Computed values

* LaC2IO6 in C2/c, #15: r²SCAN m_e* (10° from [101]) 3.0 m_0, m_e* (3° from [10−1]) 12 m_0, electron effective mass along b 13 m_0
* KTlBa2I6 in R3, #146: r2SCAN+rVV10 E_f -1.66 eV/atom
* cubic perovskite barium zirconium sulfide: r2SCAN+rVV10 conduction-band effective mass 0.29 m_0
* Fe2Co2NiIrAl2 in P-4m2, #115: r²SCAN zz component of the Fe electric-field-gradient tensor in its principal axis system 2.20 ×10²¹ V/m², iron electric field gradient (EFG) asymmetry parameter 0.90, zz component of the Ni electric-field-gradient tensor in its principal axis system 1.05 ×10²¹ V/m², nickel electric field gradient (EFG) asymmetry parameter 0.00, magnitude of e²qQ/h at the Ni site 4.11 MHz, highest ν_NQR(Ni) 2.05 MHz